Simulation summary

RPBE predicts that ordinary Si–O bond in the vicinity of the interface of amorphous La2O3 on amorphous SiO2 (2.7 Å into the amorphous SiO2 from interface 1, total charge 0, reaction: Si-O + H2 → Si-H + H-O) (remark: one path at one site in one model; may include a change elsewhere in the stack; not checked against measurements) has an energy of the initial state relative to the neutral site alone and H2 in the gas of 0.82 eV, an energy of the transition state relative to the neutral site alone and H2 in the gas of 2.58 eV and an energy of the final state relative to the neutral site alone and H2 in the gas of 0.87 eV.
ωB97M-V//ωB97X-D3(BJ) gives dissociative electron attachment to gas-phase ScCl2Br yielding Br⁻ and ScCl2 (remark: not checked against measurements; unsure, as CCSD(T) disagrees) a thermochemical threshold energy at 0 K of 1.11 eV.
RPBE//rev-vdW-DF2 predicts that the elementary step SiCl2I2* → SiCl2I* + I* on the Ni-terminated (100) surface of δ-Ni2Si (axes b < a < c) (remark: not checked against measurements; a bond is so stretched that an adsorbate may be little more than its pieces) has a reaction energy (each species adsorbed separately) of -1.59 eV.
harmonic transition-state theory on r2SCAN+rVV10//rev-vdW-DF2 predicts that the reaction cod* + O* → cyclo[CH2CH2CHCHCH2CHCHCH]* + OH* on Rh(211) (cod: 1,5-cyclooctadiene) (remark: the same calculation in rev-vdW-DF2 missed its lab check on barriers; the slab's lower magnetic state isn't used) has a log10 of the forward rate constant in s⁻¹ (200 °C, per site at unit coverages) of -1.6, a log10 of the forward rate constant in s⁻¹ (300 °C, per site at unit coverages) of 0.9, a log10 of the forward rate constant in s⁻¹ (400 °C, per site at unit coverages) of 2.7 and a log10 of the backward rate constant in s⁻¹ (300 °C, per site at unit coverages) of -4.6.
HSE06 gives H in an interstitial position (H_i) in sinoite (Si2N2O) (charge 0, spin 1/2, about Cs symmetry, nucleus: Si with 1 O at 1.62 Å and 3 N at 1.72 to 1.73 Å, 2.87 Å from the atom with the most spin, mean of 2 alike) (remark: this charge is never the stable one; the isotropic part lacks core polarization) a principal ²⁹Si hyperfine value (smallest in size) of -0.76 MHz, a principal ²⁹Si hyperfine value (middle in size) of -0.80 MHz and a principal ²⁹Si hyperfine value (largest in size) of -2.37 MHz.
HSE06 gives F incorporated on the O sublattice adjacent to a vacant O site (F_O–Va_O) in monoclinic HfO2 (No. 14) (at O sites with 4 Hf neighbors (average 2.20 Å) and 3 Hf neighbors (average 2.08 Å), spin moment 1 μB in the +2 charge state and 0 μB in the +1 charge state, with the +2 charge state in a metastable structure) (remark: the pair isn't bound at some charges) a transition level above valence band (+2/+1) of 3.41 eV and a transition level below conduction band (+2/+1) of 2.31 eV.
PBEsol predicts that Ga in an interstitial position (Ga_i) in 4H-SiC (lowest-energy state along the hop path) (remark: a rival form or path lies close; not checked against measurements) has a lowest principal value of the elastic dipole (positive if it expands the crystal) (charge +1, Fermi level at the valence band top) of 18.9 eV, a middle principal value of the elastic dipole (positive if it expands the crystal) (charge +1, Fermi level at the valence band top) of 19.1 eV and a highest principal value of the elastic dipole (positive if it expands the crystal) (charge +1, Fermi level at the valence band top) of 24.2 eV.
ωB97M-V//ωB97X-D3(BJ) gives gaseous CaI⁻ (anion of: calcium monoiodide) a ground-state spin multiplicity of 1.
transition-state theory on rev-vdW-DF2//r2SCAN+rVV10 predicts that the reaction [CH3O3S]* + MoO2Cl2 → Cl* + [CH3O3S]MoO2Cl at a full inhibitor layer of methanesulfonic acid (bound by MeSO3H + NH2* → CH3SO3* + NH3; 3.4 per nm²) on amorphous Si3N4, surface groups: 4.3 NH2/nm² + 4.3 NH/nm² (at a gas pressure of 10 Pa, in a 1.16 nm² simulation cell) (remark: not checked against measurements; from a constrained structure, not a true saddle; its edge-sharing tetrahedra may be unusually reactive; one patch of a glass that a learned potential made; the slab has a lower form; with estimated vibrations) has a log10 of the net rate per site in s⁻¹, ignoring competing reactions (250 °C) of -18.0, a log10 of the net rate per site in s⁻¹, ignoring competing reactions (400 °C) of -14.2 and a log10 of the net rate per site in s⁻¹, ignoring competing reactions (550 °C) of -11.7.
LAK on r2SCAN geometries gives an In atom (bonded to 5 O at 2.15 to 2.30 Å) in amorphous In-Ga oxide (In:Ga = 3:1) (defect-free, quenched sample 3) (remark: such values missed their lab check, which had only other elements; a learned potential made the glass) a quadrupole coupling C_Q of ¹¹⁵In of 243 MHz.
r2SCAN predicts that an O atom (bonded to 1 In and 2 Ga; 3.30 Å from the defect) at an O vacancy holding two H (charge 0; as two H on metals; the missing O was bonded to 2 In and 2 Ga; nearest metals Ga at 1.8 Å, In at 2.1 Å, Ga at 2.4 Å, In at 2.5 Å and In at 3.6 Å) in a-InGaZnO4 (cooling rate 270 K/ps) (remark: not checked against measurements; a learned potential made the glass; with the core hole its sign may differ) has an initial-state O 1s binding-energy shift (relative to its element's mean in the defect-free film) of 0.15 eV and an initial-state O 1s binding-energy shift (relative to the same atom without the defect) of 0.03 eV.
optB88-vdW//rev-vdW-DF2 gives W(CO)4 adsorbed on W(110) (remark: the same calculation in rev-vdW-DF2 missed its lab check) a formation energy (against W(s), CH4(g), H2O(g) and H2(g)) of 3.70 eV.